monoclinic SnGeGaSb3Se8 in No. 6 / PBE+D3(BJ) / electronic DOS in a window of about ±0.4 eV centered on the Fermi energy 0.282 states/eV per atom
orthorhombic Cd2ZnF6 in No. 71 / rev-vdW-DF2 (remark: doubtful) / direction-averaged hole mass m_h (harmonic mean) 3.211 m₀
Sr2TiPbO6 in Fm-3m / MACE-MPA-0+D3(BJ) (machine-learned potential) / lowest zone-center optical phonon frequency (negative if imaginary) -174.0 cm⁻¹
Cd2HgZn3S6 in P3m1 / Stillinger-Weber (force field) / V/N 22 Å3/atom
cubic TiNbCl6 in No. 225 / PET-OMAD-S (machine-learned potential) / V/N 27 Å3/atom
orthorhombic Li12Au4SO11 in No. 38 / MACE-MPA-0 (machine-learned potential) / V/N 12 Å3/atom
monoclinic BaBeS4 in No. 14 / PBE (remark: doubtful) / direction-averaged hole mass m_h (harmonic mean) 0.433 m₀
rhombohedral Al2NP in No. 160, -1.2% (0001) biaxial strain / vdW-DF-cx / strain energy per atom 2.715 meV atom⁻¹ / ⟨σ_∥⟩ (tension positive) -2.350 GPa
monoclinic In6TeSSe4 in No. 8, -3.6% (001) biaxial strain / PBEsol+D3(BJ) / computed band gap 0.9 eV
rhombohedral ordered InSe0.5S0.5 in No. 160 / PBEsol+D3 / ΔE_f -0.6 eV atom⁻¹
wurtzite AlN in No. 186 / WC (remark: doubtful: it includes the strain energy of another functional's geometry) / E − E_ZB -20.67 meV atom⁻¹
trigonal TiZrS2Se2 in No. 156 / PBE+D3(BJ) / ΔE_f -1.4 eV atom⁻¹
1T-HfSe2, under biaxial strain of +3% in the (0001) plane, other dimensions fixed / optB88-vdW (remark: without LO-TO splitting) / highest phonon wavenumber at q = 0 (without LO–TO splitting) 196 cm⁻¹
rhombohedral ordered ZnS0.8Te0.2 in No. 160 / PBE+D3(BJ) (remark: doubtful: the gap is so narrow that the bands may be inverted) / direction-averaged hole mass m_h (harmonic mean) 0.263 m₀
orthorhombic ordered Hf0.75Zr0.25O2 in No. 25, -1.6% (100) biaxial strain / PBEsol / V/N 11 Å3/atom
TiO2-II, uniaxial strain ∥ [001]: -1.5%, transverse dimensions constant / LDA / strain energy per atom 3.040 meV atom⁻¹ / σ_uniaxial (tensile > 0) -5.967 GPa
tetragonal Ta2Si in No. 140, +0.5% (001) biaxial strain / PBEsol / V/N 16 Å3/atom
monoclinic ordered Sc0.75In0.25N in No. 10 / PET-OMat-S+D3(BJ) (machine-learned potential) / V/N 12 Å3/atom
trigonal ScGe2SbTe5 in No. 156, -1.5% (0001) biaxial strain / HSE03 / computed minimum direct energy gap 0.587 eV
monoclinic InGa2N3 in No. 8, under biaxial strain of +2% in the (100) plane, other dimensions fixed / PBE / effective mass of electrons 0.06 m₀
monoclinic PtNi6 in No. 12, ferromagnetic / WC / electronic DOS in a window of about ±0.4 eV centered on the Fermi energy 1.483 states/eV per atom / spin polarisation of the electronic states near the Fermi level -56.72 % / highest spin magnetic moment among all atomic sites 0.683 μ_B
cubic Si7C in No. 215 / PBEsol / lattice parameter a 5.162 Å / volumetric mass density 2.519 g/cm^3 / mean distance to the closest neighbouring atom 2.122 Å
SnVN2F2 in Pm / r2SCAN / highest spin magnetic moment among all atomic sites 0.777 μ_B
gamma-InSe in R3m, -3% uniaxial strain along [0001] / PBE+D3(BJ) / V/N 29 Å3/atom